Calculated properties

pristine MgO(100), C atom (bonded to 3 H and Al; one of 2 alike) of intact adsorbed AlMe3, adsorbed at a surface density of 0.71 × 10¹⁴ per cm² | r²SCAN+rVV10 | distance from C to its nearest bonded H neighbour: 1.09 Å | maximum C–H bond length: 1.10 Å | internuclear distance of the carbon-aluminum bond: 1.99 Å | z − z(top heavy atom of the adsorbate-free surface): 2.8 Å